compound & space group & system & theory & remark & result \\
\hline
non-crystalline Ru$_{72}$Al$_{18}$C$_{10}$ & - & formed by rapid cooling of the melt & LDA on PBEsol geometries & some light atoms bonded to each other; a learned potential made the glass & electronic density of states at the Fermi energy 0.85 states/(eV atom) \\
cubic TaN & Fm$\bar{3}$m, #225 & freestanding 3.08 nm (100) film, 14-atomic-layer-thick film & RPBE on rescaled r²SCAN geometries & partly reconstructed from the ideal cut & N(E$_{F}$) 0.424 states/(eV atom) \\
orthorhombic HfSi$_{2}$ & Cmcm, #63 & freestanding 1.82 nm (001) film, 10-atomic-layer-thick film & r2SCAN & - & N(E$_{F}$) 0.253 states/(eV atom) \\
orthorhombic LuSi & Cmcm, #63 & randomly distributed Lu_Si substitutional defects, c = 6.2/100 per lattice site, or 12% relative to Si sites only & LDA on PBEsol geometries & many defects may have changed form on relaxing; a cell changed shape, which a film might not allow & N(E$_{F}$) 0.61 states/(eV atom) \\
Al3Zr & I4/mmm & free-standing 0.81 nm diameter [100] nanowire, D023 structure, 12 atoms per repeat, as Al9Zr3 & RPBE on rescaled r²SCAN geometries & functionals differ widely on its moments; its moments gain little, and may vanish with more k-points & N(E$_{F}$) 0.858 states/(eV atom) \\
cubic AlNb$_{3}$ & Pm$\bar{3}$n, #223 & freestanding 0.2 nm (100) film, 1 atomic layer, Al/Nb termination on both faces & PBEsol on rescaled r²SCAN geometries & functionals differ widely on its moments & N(E$_{F}$) 1.39 states/(eV atom) \\
PdSi & Pnma & free-standing 0.56 nm thick (100) film, 8 atomic layers, both faces Si-terminated and cut 0.97 Å above the next Pd layer & r2SCAN & - & N(E$_{F}$) 0.485 states/(eV atom) \\
hexagonal Ru & P6$_{3}$/mmc, #194 & randomly distributed Mn_Ru substitutional defects, concentration of 12.0 per 100 lattice sites, magnetic moments initialized parallel & LDA on PBEsol geometries & - & N(E$_{F}$) 0.82 states/(eV atom) \\